Computed values

- amorphous In-Ga oxide (In:Ga = 1:5), Ga atom (bonded to 4 O; 3.63 Å from the defect) at an O vacancy (charge 0; the missing O was bonded to 1 In and 2 Ga; nearest metals Ga at 1.3 Å, Ga at 1.8 Å, In at 2.4 Å, Ga at 3.3 Å and Ga at 3.6 Å): LAK on r2SCAN geometries (remark: such values missed their lab check; a learned potential made the glass) ⁷¹Ga quadrupolar coupling constant C_Q 10.9 MHz
- non-crystalline Ga-Zn oxide of metal composition Ga:Zn = 2:1, Ga atom (bonded to 4 O; to 5 O without the defect; 2.55 Å from the defect) at an O vacancy (charge +2; the missing O was bonded to 2 Ga and 1 Zn; nearest metals Zn at 1.7 Å, Ga at 2.2 Å, Ga at 2.6 Å, Ga at 3.1 Å and Zn at 3.1 Å): HSE06 on r2SCAN geometries (remark: such values missed their lab check; a learned potential made the glass; includes a lasting rearrangement of the glass) ⁷¹Ga quadrupolar coupling constant C_Q 22.2 MHz
- In-Ga-Zn oxide (amorphous, 1:4:1 metal atomic ratio), Ga atom (neighbours O at 1.77, 1.83, 1.85 and 2.10 Å; nearest metal Ga at 2.79 Å; 2.94 Å from the defect) at an O vacancy (charge +2; the missing O was bonded to 3 Ga; nearest metals Ga at 2.3 Å, Ga at 2.3 Å, Ga at 2.9 Å, Zn at 3.0 Å and Ga at 3.0 Å): LAK on r2SCAN geometries (remark: such values missed their lab check; a learned potential made the glass; includes a lasting rearrangement of the glass) ⁷¹Ga quadrupolar coupling constant C_Q 35.4 MHz, quadrupolar asymmetry parameter η_Q 0.74
- non-crystalline Ga-Zn oxide of metal composition Ga:Zn = 5:1, Ga atom (bonded to 4 O at 1.80 to 1.89 Å) (the highest in coupling of 3 such), defect-free, quenched sample 5: r2SCAN (remark: such values missed their lab check; a learned potential made the glass) ⁷¹Ga quadrupolar coupling constant C_Q -13.8 MHz, quadrupolar asymmetry parameter η_Q 0.86
- amorphous-phase Ga2O3, Ga atom (bonded to 4 O; 3.47 Å from the defect) at interstitial H (charge -1; as H on metal; nearest metals Ga at 1.6 Å, Ga at 1.9 Å, Ga at 2.9 Å, Ga at 3.0 Å and Ga at 3.4 Å): r2SCAN (remark: such values missed their lab check; a learned potential made the glass; usually not the lowest form at this charge; includes a lasting rearrangement of the glass) ⁷¹Ga quadrupolar coupling constant C_Q 20.1 MHz, quadrupolar asymmetry parameter η_Q 0.70
- non-crystalline In-Ga oxide of metal composition In:Ga = 1:2, Ga atom (bonded to 4 O; 3.72 Å from the defect) at an O vacancy holding two H (charge +2; as one H on metal and a hydroxyl; the missing O was bonded to 3 Ga; nearest metals Ga at 2.0 Å, Ga at 2.1 Å, Ga at 2.3 Å, Ga at 2.8 Å and Ga at 3.1 Å): HSE06 on r2SCAN geometries (remark: such values missed their lab check; a learned potential made the glass) ⁷¹Ga quadrupolar coupling constant C_Q -27.6 MHz
- non-crystalline Ga-Zn oxide of metal composition Ga:Zn = 1:2, Ga atom (bonded to 4 O at 1.84 to 1.87 Å), defect-free, quenched sample 4: HSE06 on r2SCAN geometries (remark: such values missed their lab check; a learned potential made the glass) ⁷¹Ga quadrupolar coupling constant C_Q 10.3 MHz
- amorphous In-Ga oxide (In:Ga = 2:1), Ga atom (bonded to 5 O; 3.46 Å from the defect) at an O vacancy holding one H (charge +1; as H on metal; the missing O was bonded to 2 In and 2 Ga; nearest metals Ga at 1.8 Å, In at 2.2 Å, Ga at 2.3 Å, In at 2.4 Å and Ga at 3.4 Å): LAK on r2SCAN geometries (remark: such values missed their lab check; a learned potential made the glass; the structure isn't a minimum in HSE06) ⁷¹Ga quadrupolar coupling constant C_Q -15.7 MHz
- non-crystalline Ga-Zn oxide of metal composition Ga:Zn = 1:1, Ga atom (bonded to 4 O; 2.61 Å from the defect) at interstitial H (charge -1; as H on metal; nearest metals Zn at 1.7 Å, Zn at 1.7 Å, Ga at 2.6 Å, Ga at 3.0 Å and Zn at 3.4 Å): r2SCAN (remark: such values missed their lab check; a learned potential made the glass; the structure isn't a minimum in HSE06; usually not the lowest form at this charge) ⁷¹Ga quadrupolar coupling constant C_Q 9.6 MHz, quadrupolar asymmetry parameter η_Q 0.55
- In-Ga-Zn oxide (amorphous, 3:2:1 metal atomic ratio), Ga atom (bonded to 4 O; to 5 O without the defect; 2.36 Å from the defect) at an O vacancy holding two H (charge +2; as one H on metal and a hydroxyl; the missing O was bonded to 3 In and 1 Ga; nearest metals In at 2.1 Å, In at 2.2 Å, Ga at 2.4 Å, In at 2.4 Å and Ga at 3.7 Å): LAK on r2SCAN geometries (remark: such values missed their lab check; a learned potential made the glass) ⁷¹Ga quadrupolar coupling constant C_Q 17.7 MHz